Calculated properties

| Crystal | Space group | Case | Theory | Remark | Result |
|---|---|---|---|---|---|
| Mg7S5Se2 | R-3m | -2.4% biaxial strain in the (0001) plane | mBJ | - | reciprocal of the direction-averaged inverse hole effective mass 0.568 m₀ |
| Mn4Fe4Co | I4/mmm | - | r2SCAN | doubtful: it includes the strain energy of another functional's geometry | ΔEf 0.23 eV per atom |
| tetragonal Nb-Mo-Pt compound Nb2MoPt | P4/mmm, tetragonal | - | PBEsol | - | lowest optical phonon frequency at Γ (imaginary shown as negative) 115.7 cm-1 |
| tetragonal MgNa2SiSe4 | I-42m, tetragonal | on the lattice of MgAg2SiSe4 | CAM-B3LYP | - | calculated band gap 5.57 eV |
| triclinic ZnCu2Al2Se6 (zinc copper aluminum selenide) | P1, triclinic | - | r2SCAN | - | ΔEf -0.64 eV per atom |
| tetragonal Mg-In-Sn compound Mg4In3Sn | P4/mmm, tetragonal | - | MS1 | doubtful | near-Fermi-level density of states (DOS, window half-width ≈ 0.2 eV) 0.400 states/eV per atom |
| tetragonal WAlGe (tungsten aluminum germanide) | I4mm, tetragonal | - | SCAN | - | calculated band gap 0.00 eV |
| monoclinic Pb3Be2S5 (lead beryllium sulfide) | C2/m, monoclinic | - | N12 | - | reciprocal of the direction-averaged inverse hole effective mass 2.804 m₀ |
| monoclinic PbSn4Se5 (lead tin selenide) | C2/m, monoclinic | +1.2% biaxial strain in the (001) plane | HSE06 | - | calculated band gap 0.00 eV |
| tetragonal Mn2NiSi (manganese nickel silicide) | I4/mmm, tetragonal | - | MGGAC | doubtful | near-Fermi-level density of states (DOS, window half-width ≈ 0.2 eV) 0.454 states/eV per atom; spin polarization near the Fermi level 40.77 %; maximum spin magnetic moment on a single atom 3.442 μ_B |
| monoclinic Mg5NbO6 (magnesium niobium oxide) | C2/m, monoclinic | - | PBEsol | doubtful: a missing or small moment may come from starting with too little spin, or none | ΔEf -2.39 eV per atom |
| Mg5NiIn | P4/mmm | +1.5% biaxial strain in the (001) plane | PBEsol | - | atomic volume 20.4 Å^3/atom |